Computed values

Task: estimate the HSE result for Mg2ScZn (space group P4mm, #99).
Answer: calculated Eg 0.0 eV

Q: What does LDA give for CsSbSTe (space group R3m, #160)?
A: The calculated Eg is 0.9 eV.

Q: What does mBJ give for AlGaNP (space group P1, #1) (remark: doubtful: so small a gap may close between the k-points)?
A: The calculated Eg is 0.1 eV.

When unstrained MgSe (zincblende, F-43m) is measured, the band gap is 4.0 eV.
Q: What does HSE give for rock-salt MgSe (space group Fm-3m) (-1% biaxial strain in the (001) plane)?
A: The calculated Eg is 2.6 eV.

Q: What does AM05 give for K2PtS2 (space group Cmc21) (at 3 GPa)?
A: The calculated Eg is 1.2 eV.

Q: What does B3LYP give for SnSi2 (space group I-4m2, #119)?
A: The calculated Eg is 1.5 eV.

Q: What does GGA-PBEsol give for YIrAl4Si2 (space group P4/mmm, #123)?
A: The calculated Eg is 0.0 eV.

Q: What does HSE give for MoFe2AlN (space group P4/mmm, #123) (remark: doubtful)?
A: The calculated Eg is 0.0 eV.

Q: What does GGA-PBEsol give for ordered Cs0.75K0.25Au (space group Pm-3m, #221)?
A: The calculated Eg is 1.3 eV.

Q: What does rVV10 give for ordered In0.4Al0.6P0.2As0.8 (space group I-4m2, #119) (+3.6% shear, axes [001] and [100])?
A: The calculated Eg is 0.8 eV.

Task: estimate the GGA-PBEsol result for ordered AuIn0.5Al0.5Se2 (space group I-4, #82) (lattice parameters set to Ag2InAlSe4 values).
Answer: calculated Eg 0.0 eV

Task: estimate the HSE result for K2PbSeSO8 (space group R3m, #160) (remark: doubtful: two programs disagree under PBEsol).
Answer: calculated Eg 5.6 eV